Calculated properties

According to DFT-r2SCAN, WFeP<sub>2</sub> in P2<sub>1</sub>/m (no spin) has a density of 9.56 g/cm³, a cohesive energy of 5.18 eV/atom and a states at Fermi level of 0.549 per eV per atom.
At the r2SCAN+rVV10 level, Hf<sub>7</sub>O<sub>8</sub>N<sub>4</sub> in P1 shows a density of 10.57 g/cm³, an energy above competing phases of 22 meV/atom and a cohesive energy of 7.81 eV/atom.
At the DFT-r2SCAN level, ScZnAl in P6<sub>3</sub>mc shows a density of 4.25 g/cm³, an energy above competing phases of -12 meV/atom, a cohesive energy of 3.52 eV/atom and a states at Fermi level of 0.24 per eV per atom.
At the DFT-r2SCAN level, W2FeNiSi2 in Cmcm (no spin) shows a density of 12.33 g/cm³, a cohesive energy of 6.06 eV/atom and a states at Fermi level of 0.517 per eV per atom.
Experimentally, U6Ni (I4/mcm) has a density of 17.6 g/cm³. According to DFT-PBE, U6Ni in I4/mcm has a density of 18.10 g/cm³, an energy above competing phases of 44 meV/atom, a cohesive energy of 6.08 eV/atom and a states at Fermi level of 2.64 per eV per atom.
At the DFT-r2SCAN level, FeH<sub>2</sub> (iron dihydride) in I4/mmm shows a density of 5.16 g/cm³, an energy above competing phases of 182 meV/atom and a cohesive energy of 2.93 eV/atom.
At the r2SCAN+rVV10 level, NaNbTe2 in P63/mmc shows a density of 6.15 g/cm³, an energy above competing phases of -1 meV/atom and a cohesive energy of 3.99 eV/atom.
According to DFT-PBE, PaUV in P6<sub>3</sub>/mmc has a density of 15.32 g/cm³, an energy above competing phases of 71 meV/atom, a cohesive energy of 6.13 eV/atom and a states at Fermi level of 1.93 per eV per atom.
According to DFT-r2SCAN, BaSn<sub>3</sub> in I4/mmm has a density of 6.43 g/cm³, an energy above competing phases of 46 meV/atom, a cohesive energy of 3.43 eV/atom and a states at Fermi level of 0.42 per eV per atom.
According to DFT-r2SCAN, Sr<sub>4</sub>MnO<sub>5</sub> in Cmcm has a density of 4.96 g/cm³, an energy above competing phases of 52 meV/atom, a cohesive energy of 5.20 eV/atom and a states at Fermi level of 0.06 per eV per atom.
In the lab, Tl2WO4 (hexagonal) shows a density of 7.854 g/cm³. At the DFT-r2SCAN level, Tl2WO4 in P-3m1 shows a density of 7.79 g/cm³, an energy above competing phases of 10 meV/atom and a cohesive energy of 5.11 eV/atom.
According to DFT-PBE, CaMnF<sub>5</sub> in C2/c has a density of 3.00 g/cm³, an energy above competing phases of -5 meV/atom and a cohesive energy of 4.74 eV/atom.
According to r2SCAN+rVV10, Cu(OH)F (copper hydroxyfluoride) in P2<sub>1</sub>/c has a density of 4.29 g/cm³, an energy above competing phases of -11 meV/atom and a cohesive energy of 3.88 eV/atom.
According to DFT-PBE, 2H-YCuO2 in P63/mmc has a density of 4.90 g/cm³, an energy above competing phases of -2 meV/atom and a cohesive energy of 5.87 eV/atom.
At the DFT-PBE level, Y<sub>2</sub>Hf<sub>3</sub>Zr<sub>2</sub>O<sub>13</sub> in P1 shows a density of 7.54 g/cm³, an energy above competing phases of 9 meV/atom and a cohesive energy of 7.52 eV/atom.
According to r2SCAN+rVV10, TlMn<sub>3</sub>AlO<sub>8</sub> in R-3m has a density of 4.70 g/cm³ and a cohesive energy of 5.17 eV/atom.
According to r2SCAN+rVV10, RbMn<sub>2</sub>CuAs<sub>2</sub> in P4/nmm has a density of 5.40 g/cm³, an energy above competing phases of 73 meV/atom and a cohesive energy of 3.42 eV/atom.
According to DFT-r2SCAN, UBC (uranium borocarbide) in Pnma has a density of 11.81 g/cm³, an energy above competing phases of 21 meV/atom, a cohesive energy of 6.92 eV/atom and a states at Fermi level of 0.67 per eV per atom.
According to r2SCAN+rVV10, TlSnSbO<sub>6</sub> in P-42<sub>1</sub>m has a density of 7.93 g/cm³ and a cohesive energy of 4.34 eV/atom.
According to DFT-PBE, Zr<sub>3</sub>Bi in Pm-3m has a density of 8.67 g/cm³, an energy above competing phases of 55 meV/atom, a cohesive energy of 5.48 eV/atom and a states at Fermi level of 1.60 per eV per atom.
Experimentally, Li2SiS3 (equilibrium orthorhombic, Cmc21) has a density of 1.97 g/cm³ (calculated from lattice parameters). According to DFT-r2SCAN, Li<sub>2</sub>SiS<sub>3</sub> in P4<sub>2</sub>/mnm has a density of 1.88 g/cm³, an energy above competing phases of 12 meV/atom and a cohesive energy of 3.98 eV/atom.
At the DFT-PBE level, LuYCl<sub>6</sub> in C2 shows a density of 2.81 g/cm³, an energy above competing phases of 0 meV/atom and a cohesive energy of 4.44 eV/atom.
According to DFT-r2SCAN, KCu<sub>2</sub>Mo<sub>2</sub>Cl<sub>9</sub> in R32 has a density of 3.11 g/cm³, an energy above competing phases of 22 meV/atom and a cohesive energy of 3.43 eV/atom.
In experiments on RbI (cubic, Fm-3m), the density is 3.55 g/cm³ (298 K). At the rev-vdW-DF2 level, RbI (rubidium iodide) in P6<sub>3</sub>/mmc shows a density of 2.87 g/cm³ and an energy above competing phases of 91 meV/atom.
Measurements on BiSCl (Pnma) find a density of 6.04 g/cm³ (298 K, X-ray). At the r2SCAN+D4 level, demicheleite-(Cl) (bismuth sulfochloride) shows a density of 5.87 g/cm³.
According to DFT-r2SCAN, LuPt<sub>3</sub>B in P4mm has a density of 16.53 g/cm³, a cohesive energy of 6.49 eV/atom and a states at Fermi level of 0.16 per eV per atom.
According to r2SCAN+rVV10, K<sub>4</sub>CrSe<sub>2</sub>Cl<sub>3</sub> in R-3m has a density of 2.97 g/cm³, an energy above competing phases of 45 meV/atom and a cohesive energy of 3.46 eV/atom.
According to DFT-r2SCAN, CuPdPtS<sub>3</sub> in P-4m2 has a density of 6.99 g/cm³, an energy above competing phases of 14 meV/atom, a cohesive energy of 4.18 eV/atom and a states at Fermi level of 0.29 per eV per atom.
At the DFT-r2SCAN level, Cs<sub>3</sub>Er<sub>2</sub>F<sub>9</sub> in R3m shows a density of 5.13 g/cm³ and an energy above competing phases of 71 meV/atom.
According to DFT-PBEsol, TiV<sub>2</sub>H<sub>6</sub> in I4/mmm has a density of 4.55 g/cm³ and a states at Fermi level of 0.34 per eV per atom.
According to r2SCAN+rVV10, Ni<sub>5</sub>PbGeBi in I4mm has a density of 10.03 g/cm³, an energy above competing phases of 75 meV/atom, a cohesive energy of 4.34 eV/atom and a states at Fermi level of 0.56 per eV per atom.
As measured, LiAlO2 (phase not stated) has a density of 2.55 g/cm³. According to DFT-r2SCAN, LiAlO<sub>2</sub> (lithium aluminate) in P6<sub>3</sub>mc has a density of 3.38 g/cm³ and a cohesive energy of 5.64 eV/atom.